{"compound": "Cu7BiO12", "space_group": "Im-3", "system": "neutral Bi-on-Cu antisite (6-fold site), 40-atom cell", "method": "r2SCAN", "average outward movement of the atoms coordinating the defect site [Å]": 0.125, "maximum displacement of a host atom from its unrelaxed position [Å]": 0.222}
{"compound": "Sn3In4Au4Sb", "space_group": "P1, triclinic", "system": "neutral In vacancy defect (next to 4 Au, 3 In and 3 Sn), 36-atom host supercell", "method": "r2SCAN", "average outward movement of the atoms coordinating the defect site [Å]": -0.072, "maximum displacement of a host atom from its unrelaxed position [Å]": 0.287}